DFT results

[PBE0-D3(BJ)/SMD//B3LYP-D4 with no outer waters] reaction of [As(OH)₃] with C₄H₆O₆ in water to give [As(C₄H₄O₆)(OH)] and 2 H₂O, ligand, in any protonation state: L-tartrate (remark: not checked against measurements, and ωB97M-V/SMD's mean absolute error on binding constants is 8.1 log units): decimal logarithm of the equilibrium constant K at 25 °C = 0.9
[ωB97M-V/SMD//B3LYP-D4 with no outer waters] aqueous-phase ligand substitution step [TiO(H₂O)₅]²⁺ + HF ⇄ [TiF(OH)(H₂O)₄]²⁺ + H₂O (remark: not checked against measurements, and ωB97M-V/SMD's mean absolute error on binding constants is 8.1 log units): decimal logarithm of the equilibrium constant K at 25 °C = 3.7, standard Gibbs free energy of reaction at 25 °C = -21.1 kJ mol⁻¹